| Compound | Space group | Case | Theory | Remark | Result |
|---|---|---|---|---|---|
| Ag5SbZn | P4/mmm | - | r2SCAN+rVV10 | - | density of states within about 0.4 eV of the Fermi level 0.332 states/eV per atom |
| Ge3Sc5 | P6_3/mcm | Sc-site Nb (8-fold site), Nb doping level: 10% | vdW-DF3-opt1 | - | density of states within about 0.4 eV of the Fermi level 0.746 states/eV per atom |
| NbV5 | P2/m | - | HSE06 | - | density of states within about 0.4 eV of the Fermi level 1.140 states/eV per atom |
| Nb3Co8Pt | P3m1 | - | r2SCAN | not the ground state | density of states within about 0.4 eV of the Fermi level 1.079 states/eV per atom; spin polarisation near the Fermi level -29.67 %; largest spin moment on one atom 1.829 μB |
| HfZr2TiSi8 | Amm2 | W substituting for Zr, 1 in 8 | rev-vdW-DF2 | - | density of states within about 0.4 eV of the Fermi level 0.326 states/eV per atom |
| CuHfZn | P31m | Cu-site Cd (next to 6 Hf and 3 Zn), 1 out of 9 | HSE06 | - | density of states within about 0.4 eV of the Fermi level 0.445 states/eV per atom |
| Al4CoNi5Ta2 | I4/mmm | - | HSE06 | - | density of states within about 0.4 eV of the Fermi level 0.488 states/eV per atom; energy of mixing from TaCo3Al2 and TaNi3Al2 in the P4/mmm structure 16.97 meV/atom |
| Y2Pt | Pnma | Au substituting for Pt, 1 in 8 | PBEsol | - | density of states within about 0.4 eV of the Fermi level 0.927 states/eV per atom |
| ZrTi2N4 | Cmcm | Ta substituting for Ti, 1 in 12 | r2SCAN | - | density of states within about 0.4 eV of the Fermi level 0.067 states/eV per atom |
| Cu2Ru6TaTi7 | Cm | closely spaced dopants | HSE06 | - | density of states within about 0.4 eV of the Fermi level 0.361 states/eV per atom |
| CaRh3Sn2 | P6mm | - | HSE06 | - | density of states within about 0.4 eV of the Fermi level 0.358 states/eV per atom |
| Pd5SnSi | P4/mmm | - | optB88-vdW | - | density of states within about 0.4 eV of the Fermi level 0.210 states/eV per atom |
| Te4Ti5 | I4/m | Ti-site Hf (7-fold site), 1 out of 15 | TM | - | density of states within about 0.4 eV of the Fermi level 0.877 states/eV per atom |
| AlAu4Ga3Sr2 | P-4m2 | - | TM | - | density of states within about 0.4 eV of the Fermi level 0.450 states/eV per atom |
| BaCa3Pd8 | P3m1 | Ca-site La (next to 4 Ca and 12 Pd), 1 out of 9 | HSE06 | - | density of states within about 0.4 eV of the Fermi level 0.254 states/eV per atom |
| C6NbTa3Ti2 | P3m1 | Ti-site Mn (site 1 of 2), 1 out of 8 | r2SCAN | - | density of states within about 0.4 eV of the Fermi level 0.333 states/eV per atom; spin polarisation near the Fermi level 2.93 %; net spin moment of the cell 2.411 μB; largest spin moment on one atom 2.725 μB |
| Hf4Ti2SiGe3 | Amm2 | - | HISS | - | density of states within about 0.4 eV of the Fermi level 0.522 states/eV per atom; energy of mixing from Hf2TiSi2 and Hf2TiGe2 in the P4/mbm structure 0.490 meV/atom |
| AsIn8P7 | Pmmm | neutral vacancy on the In sublattice (site 3 of 4), 32 atoms/cell | HSE06 | - | density of states within about 0.4 eV of the Fermi level 0.434 states/eV per atom |
| Ba5LiNb4O15 | R-3m | neutral vacancy on the O sublattice (site 2 of 3), 25 atoms/cell | r2SCAN+rVV10 | - | density of states within about 0.4 eV of the Fermi level 0.205 states/eV per atom |
| AlGa5Y | P4/mmm | Y-site Ca, Ca doping level: 25% | r2SCAN+SOC | - | density of states within about 0.4 eV of the Fermi level 0.342 states/eV per atom |
| As5Mo4P3 | Cm | - | vdW-DF2 | - | density of states within about 0.4 eV of the Fermi level 0.365 states/eV per atom |
| MgLa2InN | P4/mmm | Pb substituting for Mg, 1 in 6 | r2SCAN | - | density of states within about 0.4 eV of the Fermi level 0.347 states/eV per atom |
| ScAg3Al2 | P63/mmc | - | r2SCAN | - | density of states within about 0.4 eV of the Fermi level 0.410 states/eV per atom |
| Cu2ZnGeSe3Te | Cm | - | r2SCAN | - | density of states within about 0.4 eV of the Fermi level 0.101 states/eV per atom |